At the hybrid DFT (HSE06) level, an O atom (bonded to 2 Si at 1.61 to 1.63 Å with an angle of 135°; 2.6 Å into the amorphous SiO2 from the SiO2/HfO2 interface nearest the channel's lower face) in a stack of HfO2/SiO2 on Si(110) (remark: one small model of the interface) shows a ground-state IAO charge of O of -0.91 e.
At the ωB97M-V/SMD//B3LYP-D4 level, Si–N bond cleavage by aqueous NH2O⁻ in the silicon nitride cluster model SiF3-NHSiH3 (3 added explicit waters, c(etchant) = 1 mol/L, along the associative path) (remark: this method missed its lab check) shows an electronic energy of the pre-reaction complex with respect to the separated reactants of -65.5 kJ mol⁻¹, an Eel(TS1) − Eel(separated reactants) for Si–N bond formation with H transfer of -49.5 kJ mol⁻¹, an Eel(INT1, adduct) − Eel(separated reactants) of -107.6 kJ mol⁻¹, an electronic energy of the second transition state relative to the separated reactants (Si-O forms and Si-N breaks) of -83.5 kJ/mol, an electronic energy change on forming the second intermediate (an adduct) from the isolated reactants of -147.3 kJ mol⁻¹ and a relative electronic energy of TS3 (Si–O bond forming, separated reactants = 0) of -106.1 kJ mol⁻¹.
According to DFT (r2SCAN), Au migration by the vacancy mechanism in WSi2 (space group I4/mmm) (on W's site, paired with a vacancy of W) has a Bader atomic charge of gold in the transition-state configuration of -1.09 e, an Au magnetic moment at the saddle point of 0.0 μ_B, a saddle-point relaxation volume of 14.9 Å³, a shortest Au-Si interatomic distance at the saddle point of 2.43 angstrom and a shortest Au-W interatomic distance at the saddle point of 2.91 angstrom.
At the rev-vdW-DF2//r2SCAN+rVV10 level, the reaction [C4H10O3P]* + Mo(PhEt)2 → [C4H10O3P]Mo(PhEt)* + PhEt (Mo(PhEt)2 = bis(ethylbenzene)molybdenum) at a full inhibitor layer of butylphosphonic acid (bound by BuPO3H2 + OH* → PC4H10O3* + H2O; 5.4 per nm²) on a-Al2O3 slab with 7.2 surface OH per nm² (1.11 nm² periodic slab model) (remark: not checked against measurements; one patch of a glass that a learned potential made; the reference layer relaxed to a lower form; the separated products may be too high; the slab has a lower form) shows an overall reaction energy, separated reactants to separated products of 2.58 eV.
According to HSE06-D3(BJ)//r2SCAN+rVV10, the reaction [C4H9O3P]H* + HfCl4 → [C4H9O3P]HfCl3* + HCl at a full inhibitor layer of butylphosphonic acid (bound by BuPO3H2 + OH* → PC4H10O3* + H2O; 0.7 per nm²) on methyl-terminated amorphous SiO2 with residual OH (2.8 Si-CH3 and 1.4 OH per nm²), a model of SiOCH (1.45 nm² periodic slab model) (remark: not checked against measurements; a chelated product may be lower; one patch of a glass that a learned potential made; the slab may have a lower form) has an overall reaction energy, separated reactants to separated products of -0.41 eV.
At the transition-state theory on rev-vdW-DF2//r2SCAN+rVV10 level, the reaction TaCl5 → TaCl5* (between the inhibitors) at a full inhibitor layer of (dimethylamino)trimethylsilane (bound by SiMe3(NMe2) → SiC5H14N* + ½ H2; 2.0 per nm²) on bare W(110) (1.48 nm² cell, gas at 10 Pa) (remark: not checked against measurements; from a constrained structure, not a true saddle; the inhibitors move aside, over an unknown barrier; the top may be a constrained point on the way into the layer; with estimated vibrations) shows a log10 of net reaction events per site per second at 250 °C, disregarding competing reactions of -0.6, a log10 of net reaction events per site per second at 400 °C, disregarding competing reactions of -0.6 and a log10 of net reaction events per site per second at 550 °C, disregarding competing reactions of -0.6.
According to HSE06 on r2SCAN geometries, substitutional P solute on the N site at a coherent (111) twin boundary in BN (space group No. 216) (rotation-type twin, total supercell charge 0) (remark: not checked against measurements) has a segregation energy at the site closest to the fault plane (negative = bound) of -0.100 eV.
At the optB88-vdW//rev-vdW-DF2 level, atomic F adsorbed on Ir(211) precovered with 14.6 F per nm² (1.09 nm² cell) (remark: the same calculation in rev-vdW-DF2 missed its lab check on clean surfaces; the layer rearranges into a higher form than its reference, and a lower one may exist; the layer has a lower arrangement that the search missed) shows an adsorption energy ΔE_ads (exothermic negative) of -2.76 eV and a change in adsorbate binding energy from the clean surface (positive = weakened, negative = strengthened) of 1.46 eV.
According to PBEsol + non-self-consistent spin-orbit coupling on rescaled r2SCAN geometries, an unsupported 0.34-nm-thick nanosheet with (110) faces, made of PtAl (space group No. 198) (6 atomic layers, Al termination top and bottom, bulk-truncated d12 = 0.65 Å to the mixed Al/Pt layer, 300 K, I ∥ [001]) (remark: not checked against measurements) has a ballistic conductance per unit width at E − EF = -0.2 eV of 3.97 G₀/nm, a ballistic conductance per unit width at E − EF = -0.1 eV of 4.17 G₀/nm, a ballistic conductance per unit width at E − EF = +0.1 eV of 4.45 G₀/nm and a ballistic conductance per unit width at E − EF = +0.2 eV of 4.05 G₀/nm.
According to DFT (r2SCAN), the junction with 6.8 F atoms per nm² sandwiched between (001)-oriented C54 TiSi2 electrodes (stacking order from bottom to top, parallel close-packed directions, axes chosen so that a < b < c) (remark: this method missed its lab check; an idealized interface; the parted faces rebuild; a lower structure may exist) has a W_sep at the weakest cut of 1.15 J/m2.
According to ωB97M-V/SMD//B3LYP-D4, the first transition state in the aqueous cleavage of the Ge-O bond of Ge(OH)3-OH by H2O2 (keeping its O-O bond) (3 further explicit waters, etchant at 1 mol/L, associative path; at this point: Ge-O forms and 2 H transfers) has a Wiberg bond index of the Ge–O bond to the leaving group of 0.61, an intrinsic atomic orbital (IAO) charge on the Ge center of 1.72 e, a net atomic charge of the leaving O from IAO population analysis of -0.89 e and a WBI of the forming Ge–O bond of 0.46.
At the scalar-relativistic CCSD(T) level, an isolated pair of neutral Rh and W atoms (lowest electronic state found, relative to the separate atoms) (remark: not checked against measurements) shows a pair interaction energy at an interatomic distance of 0.9 Å of 379.9 eV.
According to rev-vdW-DF2//r2SCAN+rVV10, the reaction HfCp2Me2 → Hf(C5H5)2Me* + Me* (opening one of the surface's Si-Si bonds; HfCp2Me2 = bis(cyclopentadienyl)dimethylhafnium) on H-terminated Si(100)-(2×1), one H per surface dimer atom (1.18 nm² periodic slab model) (remark: r2SCAN+rVV10 missed its lab check on barriers; a lower path may exist) has an activation barrier relative to the adsorbed state of 1.97 eV and a TS energy relative to separated reactants of 1.46 eV.
At the r2SCAN-D4//ωB97X-D3(BJ) level, the EI fragmentation BCl2(NCO) + e⁻ → [NCO]⁺ + BCl2 + 2e⁻ (gas phase) (remark: not checked against measurements) shows a thermochemical threshold at 0 K of 17.18 eV.
At the DFT (r2SCAN) level, interstitial Ru in ferroelectric LiNbO3 (space group R3c) shows a net atomic charge of Ru from Bader analysis, defect charge state +6 of 2.28 e and a net atomic charge of Ru from Bader analysis, defect charge state 0 of 0.68 e.
At the CCSD(T)//ωB97X-D3(BJ) level, the gas-phase ion-pair formation e⁻ + Ta(NEt)H3 → TaH3⁻ + NEt⁺ (rearranged) + e⁻ (remark: not checked against measurements) shows a thermochemical threshold at 0 K of 12.83 eV.